First-principles data

[r²SCAN on r²SCAN+rVV10 geometries] (101) surface of α-cristobalite SiO2 with a single-silanol density of 4.9 nm⁻², O atom (in C6H20Hf2N3O3; bonded to H and 2 Hf) of the adsorbed product of the step Hf-O-H* + Hf(NMe2)4 → Hf-O-Hf(NMe2)3* + HNMe2 (earlier: HfCl4 binds at O-H and loses Cl as HCl, then H2O replaces the grafted group's Cl with OH, releasing HCl (three times)), adsorption density 0.61 nm⁻² (remark: the product may have lower forms): ground-state Bader charge of O = -1.33 e, Bader charge of O with the core hole (hole charge included) = -0.83 e, number of electrons gained by the adsorbate on core-hole formation from Bader analysis, which overestimates the charge transfer = 0.13
[rev-vdW-DF2] BH2OC(CH3)(CHC(CH3)(O)) adsorbed on Rh(211) (remark: some starts fell apart, so it may be short-lived): longest O-C bond length in the adsorbate = 1.42 angstrom, maximum C–C bond distance in the adsorbate = 1.52 angstrom
[CCSD(T)//PBE0-D3(BJ)] the gas-phase reaction TiCl2(NMe2)2 → TiCl(NMe2)2 + Cl: bond dissociation energy at 298 K (as an enthalpy) = 448.7 kJ/mol
[PBE0-D3(BJ)/SMD//B3LYP-D4] the aqueous cleavage of the In-Sb bond of InCl2(H2O)-SbH2 (a cluster model of InSb) by HCl, 3 further explicit waters, etchant at 1 mol/L, its parts already together, a path on which the metal first binds the new group (remark: this method missed its lab check; the metal has fewer neighbors than in many solids, so may react far more easily than its film; the metal may hold too few waters; ωB97M-V's barriers on metals are below measured ones): Δ‡G at 25 °C (greatest increase from the reactants or any preceding local minimum) = 78.3 kJ/mol, decadic logarithm of the Eyring–Polanyi rate per bond in s⁻¹ at 25 °C with the pre-formed etchant complex at 1 mol dm⁻³ = -0.9
[vdW-DF2] MoOCl4 on a (2×2)-O overlayer at hcp hollows on Ru(0001), θ_O = 1/4 ML, adsorbed as the whole molecule, 0.99 per square nanometre (remark: at best metastable, as a reacted form is lower in r2SCAN+rVV10): shortest Mo_ads–O_surf bond distance = 2.12 angstrom
[transition-state theory on ωB97M-V//r²SCAN+rVV10] hydroxylated monoclinic ZrO2 (-111) surface with a bridging OH density of 4.5 nm⁻², H2O adsorbed on a full inhibitor layer of butanethiol (bound by BuSH + OH* → C4H9S* + H2O; 3.0 per nm²), 1.33 nm² surface unit cell (remark: r2SCAN+rVV10 missed its lab check on layers' densities and losses): Arrhenius activation energy E_a,des for desorption of the intact molecule, T = 250 °C = 0.82 eV, decadic logarithm of the molecular desorption rate constant in s⁻¹ at 150 °C = 6.5, decadic logarithm of the molecular desorption rate constant in s⁻¹ at 250 °C = 8.4, decadic logarithm of the molecular desorption rate constant in s⁻¹ at 350 °C = 9.6, decadic logarithm of the molecular desorption rate constant in s⁻¹ at 450 °C = 10.5
[B2GP-PLYP-D3(BJ)//ωB97X-D3(BJ)] gas-phase ion-pair formation e⁻ + BCl3(OMe2) → BCl3⁻ + Me2O⁺ + e⁻ (remark: not checked against measurements): thermochemical threshold at 0 K = 9.88 eV
[RPBE//r²SCAN+rVV10] F-adsorbed TiN(100) (θ = 11.2 F/nm², initially adsorbate-free surface), surface unit cell of 0.71 nm² (remark: the slab may be too thin): work function (WF) = 6.96 eV, work function change relative to the unmodified surface = 4.32 eV
[HSE06 ΔSCF] amorphous HfO2 on amorphous InGa3Zn2O8, O atom (bonded to 2 Ga at 1.80 to 1.91 Å and 1 Zn at 1.95 Å; 2.7 Å from the defect's centre; 5.6 Å into the amorphous InGa3Zn2O8 from the interface) at an O vacancy with added N (charge 0; spin moment 1 μB; 6.4 Å into the amorphous InGa3Zn2O8 from the interface) in a stack (remark: atoms' shifts narrowly missed their lab check; one small model of the interface; the mean of any spin-split line): O 1s core-level shift (CLS) referenced to the same atom in the defect-free cell = -0.03 eV
[DFT (r2SCAN)] amorphous phase of In-Ga-Zn-O with 3:1:2 cation stoichiometry, O atom (bonded to 1 In, 1 Ga and 1 Zn at 1.82 to 2.08 Å), no defects, quench #5 (remark: such values missed their lab check; a learned potential made the glass): electric quadrupole coupling constant C_Q of the O-17 nucleus = 5.61 MHz, EFG tensor asymmetry = 0.51
[HSE06 on r²SCAN geometries] amorphous phase of In-Ga-Zn-O with 1:2:1 cation stoichiometry, O atom (bonded to 1 In and 2 Ga; 2.46 Å from the defect) at interstitial H (charge -1; as a hydroxyl; nearest metals Ga at 2.5 Å, Ga at 2.6 Å, Ga at 2.9 Å, Ga at 3.0 Å and Zn at 3.2 Å) (remark: such values missed their lab check; a learned potential made the glass; metals trap two of the electrons, and in HSE06 such forms are almost never as stable as charge +1): electric quadrupole coupling constant C_Q of the O-17 nucleus = 4.80 MHz
[scalar-relativistic r²SCAN] neutral Ni atom interacting with a neutral Se atom in vacuum, lowest electronic state found, positive when Se carries the partial positive charge: electric dipole moment at an internuclear distance of 1.2 Å = -0.58 D, electric dipole moment at an internuclear distance of 1.3 Å = -1.11 D, electric dipole moment at an internuclear distance of 1.4 Å = -1.51 D, electric dipole moment at an internuclear distance of 1.5 Å = -1.84 D, electric dipole moment at an internuclear distance of 1.6 Å = -2.17 D, electric dipole moment at an internuclear distance of 1.8 Å = -2.81 D
[RPBE//rev-vdW-DF2] surface reaction between N(CH3)2* and CH3OH* giving HN(CH3)2* and CH3O* on molybdenum (321) (remark: not checked against measurements): energy change of the surface reaction, each species adsorbed on its own = -0.60 eV
[scalar-relativistic r²SCAN] neutral Cd atom interacting with a neutral Hg atom in vacuum, lowest electronic state found, positive when Hg carries the partial positive charge: electric dipole moment at an internuclear distance of 2.6 Å = 0.24 D, electric dipole moment at an internuclear distance of 2.8 Å = 0.18 D, electric dipole moment at an internuclear distance of 3 Å = 0.12 D
[PBEsol on r²SCAN geometries] Au (gold) (Fm-3m), slip by 1/6[11-2] on the (111) plane, 3% out-of-plane tensile strain, with work against the resulting constant stress counted in the energy (remark: not checked against measurements): γ_us (normal relaxation only) = 51.9 mJ/m², generalized stacking fault energy (GSFE) at the end of the slip path, relaxed only normal to the fault plane = 14.2 mJ/m²
[r²SCAN with HSE06 band edges + a hydrogenic model with r²SCAN's band mass] GeSi3 (P-4m2), Ga on Si's site, an ordered alloy, on the 2g site with 2 Si + 2 Ge neighbours at a mean 2.38 Å, in the growth that favours it most, with chemical potentials relative to the elements of 0 eV for Ga and 0 eV for Si (remark: not checked against measurements): formation energy in the 0 charge state with the Fermi level at the valence band maximum = 0.78 eV